Within hybrid DFT (HSE06), Ca4Al3GaAs4O4 in Cm is found to have a computed energy gap of 2.47 eV.
An isolated sheet of ordered WSe$_{0.5}$Te$_{1.5}$ was studied in DFT (PBEsol) (remark: doubtful), where its E$_{vac}$ − E$_{CBM}$ equals 3.42 eV.